First-principles data

At the rSCAN level, monoclinic Bi3SbSe2Te4 (Pm, No. 6) shows a theoretical VBM–CBM gap of 0.4 eV.
According to DFT-LDA, Li9NTe3 (Pm-3m) has a theoretical VBM–CBM gap of 1.8 eV.
Experimentally, TiO2 (P42/mnm) has a band gap of 3.0 eV (rutile, direct). According to HSE, rutile titanium dioxide has a theoretical VBM–CBM gap of 3.4 eV.
According to DFT-LDA, orthorhombic Ca2HfS4 (Pbam, No. 55) (on the lattice of Sr2HfS4) has a theoretical VBM–CBM gap of 1.5 eV.
According to rev-vdW-DF2, trigonal BaSrPt2O6 (P3m1, No. 156) has a theoretical VBM–CBM gap of 1.8 eV.
At the HSEsol level, Bi2RuAlO6 (R-3) (+1.5% biaxial strain in the (0001) plane) shows a theoretical VBM–CBM gap of 0.0 eV.
According to HSE, trigonal Lu6O6SeS2 (P-31m, No. 162) has a theoretical VBM–CBM gap of 3.8 eV.
At the r2SCAN+D3(BJ) level, orthorhombic Ca2Pd2Zn (Immm, No. 71) (+1.8% shear strain between [010] and [100]) shows a theoretical VBM–CBM gap of 0.0 eV.
At the HSE level, triclinic Sc4AsTeSe3 (P-1, No. 2) (P-1 order with 44% unlike pairs) shows a theoretical VBM–CBM gap of 0.0 eV.
According to r²SCAN, In2Al5P5Sb2 (R3m) (on the lattice of In2Al5P5As2) has a theoretical VBM–CBM gap of 0.2 eV.
At the r2SCAN+D4 level, C4O2Se4 (P21/c) shows a theoretical VBM–CBM gap of 2.6 eV.
According to HSE12s, tetragonal Ta7Cr (I4/mmm, No. 139) (on the lattice of V7Cr) has a theoretical VBM–CBM gap of 0.0 eV.